Calculated properties

DFT (r2SCAN) gives a film of Al0.8Nd0.2O1.5 on gallium nitride (remark: a learned potential made the glass) a mass density of the insulator of 3.79 g/cm³ and an optical permittivity of the dielectric of 2.90.
DFT (r2SCAN) gives a film of Ti0.2Hf0.8O2 on gallium nitride (remark: a learned potential made the glass) a mass density of the insulator of 7.80 g/cm³ and an optical permittivity of the dielectric of 4.19.